Simulation summary

r2SCAN+rVV10 gives a neutral $\mathrm{Pd_{Zn}}$ center (next to 2 Pd and 10 Zn) in cubic Zn$_{7}$Pd (Fm$\bar{3}$m) (32-atom simulation cell) a density of states within about 0.4 eV of the Fermi level of 0.214 states/eV per atom.
LDA predicts that Ca3Cu4Si2 (C2/m) has a density of states within about 0.4 eV of the Fermi level of 0.452 states/eV per atom.
LDA predicts that Pb substituting for As in Zr6FeAs2 (P-62m) (1 in 6) has a density of states within about 0.4 eV of the Fermi level of 0.961 states/eV per atom.
PBEsol gives orthorhombic Co$_{2}$UGe$_{2}$ (Cmmm) a density of states within about 0.4 eV of the Fermi level of 1.637 states/eV per atom, a spin polarisation near the Fermi level of 8.03 % and a largest spin moment on one atom of 1.508 μB.
r2SCAN+rVV10+SOC predicts that trigonal TaHfTiSe$_{6}$ (P3m1) has a density of states within about 0.4 eV of the Fermi level of 0.326 states/eV per atom.
vdW-DF3-opt2 gives Sc2Zn3Ge (Fmmm) a density of states within about 0.4 eV of the Fermi level of 0.558 states/eV per atom.
r2SCAN predicts that monoclinic Ta$_{7}$Se$_{12}$ (C2/m) has a density of states within about 0.4 eV of the Fermi level of 0.458 states/eV per atom.
LDA gives triclinic ordered HfS$_{0.25}$SeTe$_{0.75}$ (P1) a density of states within about 0.4 eV of the Fermi level of 0.200 states/eV per atom.
r2SCAN predicts that a $\mathrm{Te_{S}}$ center in tetragonal CuAg$_{2}$SbS$_{4}$ (I$\bar{4}$2m) (1-in-16 replacement) has a density of states within about 0.4 eV of the Fermi level of 0.162 states/eV per atom.
r2SCAN gives Nb2CuAl3 (P63/mmc) a density of states within about 0.4 eV of the Fermi level of 0.313 states/eV per atom.
optPBE-vdW gives a $\mathrm{Pb_{Ag}}$ center in cubic SnCuAg (F$\bar{4}$3m) (1-in-8 replacement) a density of states within about 0.4 eV of the Fermi level of 0.361 states/eV per atom.
HSE06 gives a neutral O interstitial in NbWCN (Cm) (24-atom cell) a density of states within about 0.4 eV of the Fermi level of 0.147 states/eV per atom.
PBEsol gives Pd substituting for Ag in Ti2Ag (I4/mmm) (1 in 9) a density of states within about 0.4 eV of the Fermi level of 0.779 states/eV per atom.
r2SCAN+SOC gives a $\mathrm{Al_{In}}$ center in cubic InNi$_{4}$Pd (F$\bar{4}$3m) (1-in-4 replacement) a density of states within about 0.4 eV of the Fermi level of 1.047 states/eV per atom.
LDA+SOC gives a $\mathrm{Ru_{Pt}}$ center in A15 PtNb$_{3}$ (25% Ru doping) a density of states within about 0.4 eV of the Fermi level of 0.972 states/eV per atom.
HSEsol gives monoclinic AgSr$_{5}$O$_{6}$ (C2/m) a density of states within about 0.4 eV of the Fermi level of 0.245 states/eV per atom.